First-principles data

DFT (PBE) gives Pb$_{2}$Mg$_{3}$S$_{4}$Se in Imm2 a mean electron effective mass of 1.31 m_e. PBE0@PBE predicts that a sheet of Sb3GaSe4Te2 (+1.5% biaxial strain in its plane) (remark: doubtful) has an ionization energy of 5.7 eV. PW91 gives an ultrathin sheet of stannic sulfide an electron affinity of 5.3 eV. SCAN predicts that MoVS$_{2}$Se$_{2}$ in P$\bar{6}$m2 (under biaxial strain of -1.2% in the (0001) plane) (remark: doubtful: the gap is so narrow that the bands may be crossed or inverted) has a calculated band gap of 0.1 eV. DFT (PBE) gives MnCdZn2O4 in Pm (on the lattice of MgCdZn2O4) a net magnetic moment of 0.6 μB/atom. r2SCAN+rVV10 gives cubic ruthenium tetraoxide (pressure: 0.5 GPa) a hole mass (harmonic mean over directions) of 3.388 m_e. r2SCAN meta-GGA gives ordered Sr$_{0.5}$Ca$_{0.5}$TiO$_{3}$ in I$\bar{4}$2m (under biaxial strain of -1.2% in the (001) plane) (remark: doubtful) a hole mass (harmonic mean over directions) of 1.308 m_e. PBE+D3(BJ) predicts that an ultrathin sheet of gallium monotelluride (+1% in-plane uniaxial strain perpendicular to the shortest lattice vector) has an electron affinity of 3.8 eV. DFT (PBEsol) gives BiAlO3 in R3m a hole mass (harmonic mean over directions) of 1.388 m_e. DFT (PBEsol) predicts that Co$_{3}$Ni$_{3}$Cu$_{2}$ in Pmm2 has a net magnetic moment of 0.8 μB/atom. PBE0@PBE gives HfZrO$_{3}$S in Pmm2 (at the lattice parameters of HfZrO$_{3}$Se) a calculated band gap of 3.7 eV. DFT (PBEsol) predicts that Pb$_{2}$AlNbO$_{6}$ in P4/mmm has a volume of 12 Å³/atom. LAK predicts that InGa2Sb3 in Cm (Cm order with 50% unlike pairs) (remark: doubtful: it includes the strain energy of another functional's geometry) has an energy relative to the Cm order with 44% unlike pairs of -5.435 meV/atom. B3LYP predicts that Al$_{3}$NP$_{2}$ in P3m1 (under biaxial strain of -1.5% in the (0001) plane) has a calculated smallest direct gap of 1.337 eV. vdW-DF-cx gives HfSn$_{3}$O$_{8}$ in P$\bar{4}$m2 a calculated band gap of 0.9 eV. r2SCAN meta-GGA gives ordered Mg$_{0.75}$Zn$_{0.25}$O in Cmmm a calculated band gap of 4.2 eV. DFT (PBEsol) gives CaF2-type nickel disilicide (pressure: 16 GPa) (remark: without LO-TO splitting) a highest zone-center phonon frequency of 384 cm-1. DFT (PBEsol) predicts that ordered W$_{0.5}$Mo$_{0.5}$O$_{3}$ in P2$_{1}$ (under uniaxial strain of +2.25% in the [100] direction) has a uniaxial stress, positive in tension of 2.183 GPa. DFT (PBEsol) gives Y3AlSi6N8O6 in Cm a mean electron effective mass of 0.51 m_e. DFT (PBEsol) predicts that TiPd$_{2}$Ag in Fm$\bar{3}$m has a density of 10.03 g/cm³, a mean distance to the nearest neighbour of 2.706 Å, a lattice constant a of 6.249 Å and a mean distance from the Ag site to its 8 nearest neighbours of 2.706 Å. DFT (PBEsol) gives InGaAlP$_{3}$ in P3m1 (under biaxial strain of -1% in the (0001) plane) a lattice constant a of 3.912 Å, a lattice constant c of 9.777 Å, a density of 3.901 g/cm³, a mean distance to the nearest neighbour of 2.380 Å, a shortest distance from Ga to its first shell of neighbours of 2.362 Å and a longest distance from Ga to its first shell of neighbours of 2.384 Å. CHGNet 0.3.0 (machine-learned potential) gives ordered Mg$_{0.5}$Cd$_{0.5}$WO$_{4}$ in P2 a bulk modulus of 106 GPa. DFT-LDA gives Y$_{2}$Al$_{3}$BN$_{6}$ in Cm (remark: doubtful) a mean electron effective mass of 0.54 m_e. r2SCAN meta-GGA gives ordered Ta$_{5}$Ge$_{1.5}$Si$_{1.5}$ in Fmm2 (under uniaxial strain of +2% in the [100] direction) a lattice constant a of 9.489 Å, a lattice constant b of 11.91 Å, a lattice constant c of 9.258 Å, a density of 13.41 g/cm³, a mean distance to the nearest neighbour of 2.603 Å and a shortest distance from Ta to its first shell of neighbours of 2.562 Å.